Crystal; Space group; Case; Theory; Remark; Result
NiGe (nickel monogermanide); -; (10-10) surface slab, thickness t ≈ 10 Å; PBEsol; -; "lattice constant a 3.909 Å; lattice constant b 4.945 Å; mean distance to the nearest neighbour 2.394 Å; height between the outermost atoms 8.524 Å"
TiMoSi; P-62m; -; PET-OMat-S (machine-learned potential); -; bulk modulus 184 GPa
hexagonal palladium monotelluride; -; W_Pd center, 1 of 16 replaced; PBEsol; -; density of states within about 0.4 eV of the Fermi level 0.580 states/eV per atom
Au1 Ba2 Ge3 In4; C222; -; r2SCAN; -; "lattice constant a 7.040 Å; lattice constant b 7.066 Å; lattice constant c 10.84 Å"
ordered In0.125Ga0.75Al0.125N; P3m1; neutral Vac_Ga center (site 2 of 6), 48 atoms/cell; r2SCAN+D4; -; "calculated widest gap near the Fermi level 1.015 eV; calculated gap between filled and empty levels 0.000 eV"
Ni4 Pt5; I4/mmm; (110) facet, 22.7 Å thick film; MEAM (force field); -; surface energy 2.09 J/m2
La3RhAl3Ge2; P-62m; (10-10) surface, 6.2 Å film; r2SCAN; doubtful; density of states within about 0.2 eV of the Fermi level 0.590 states/eV per atom
Mo5 Nb1 Ti1; Fmm2; -; r2SCAN; -; density of states within about 0.4 eV of the Fermi level 0.779 states/eV per atom
Au1 Ru1 Ta1; I4mm; -; LDA; -; calculated gap between filled and empty levels 0.000 eV
S2 Sb6 Te7; C2/m; -; HSE06; -; shortest distance between two atoms 2.571 Å
AlB2-type yttrium diboride; P6/mmm; Rh_Y center, 1 of 8 replaced; HSE06; -; density of states within about 0.4 eV of the Fermi level 0.184 states/eV per atom
Ti2NbWCo2; I4/mmm; -; PBEsol; -; volume 14.1 Å³/atom
In1 Ru4 Sc3; C2/m; -; PBEsol; -; calculated band gap 0.00 eV
ordered K1.5Na0.5ZnSn; Pm; Cs_K center (site 3 of 3), 1 of 12 replaced; PBEsol; -; substitution energy 0.02 eV
Ge2 Na2 O7 Zr1; P-1; S_O center (site 4 of 7), 1 of 14 replaced; r2SCAN; -; substitution energy 2.56 eV
Ca1 Fe1 Ru1 Si2; I-4m2; Cu_Fe center, 1 of 5 replaced; HSE06; doubtful: it includes the strain energy of another functional's geometry; substitution energy -1.61 eV
ordered Sc0.4In0.4Ga0.2N; C2/m; (110) facet, 12.1 Å thick film; HISS; -; calculated smallest direct gap 2.045 eV
CaPtP; P-3m1; neutral Pt vacancy, 54-atom cell; rev-vdW-DF2; doubtful; density of states within about 0.4 eV of the Fermi level 0.499 states/eV per atom
Au6 Ba2 In1 Tl5; Pm; -; r2SCAN; -; "density of states within about 0.4 eV of the Fermi level 0.379 states/eV per atom; energy of mixing from BaAu3In3 and BaAu3Tl3 in the Pmmn structure 0.813 meV/atom"
Al1 B1 N2; P3m1; neutral N_Al center, 36 atoms/cell; r2SCAN; -; "calculated widest gap near the Fermi level 2.313 eV; calculated gap between filled and empty levels 2.313 eV"
Rh4 Sn3 Sr2 Zn1; C222; Sb_Sn center (5-fold site), 1 of 9 replaced; HSE12; -; density of states within about 0.4 eV of the Fermi level 0.343 states/eV per atom
Bi1 Sb1 Se3; Pmn2_1; two-dimensional (2D) nanosheet, 1L nanosheet; HSEsol; -; calculated smallest direct gap 1.447 eV
Ti5Ge3; P63/mcm; Pt substituting for Ti (8-fold site), 1 in 20; r2SCAN; -; "lattice constant a 7.542 Å; lattice constant c 5.198 Å; mean distance from the doped site to its 8 nearest neighbours 2.675 Å; change in volume per atom -0.141 %"
Y3AuZn2; P4/mmm; -; mBEEF; -; density of states within about 0.4 eV of the Fermi level 0.667 states/eV per atom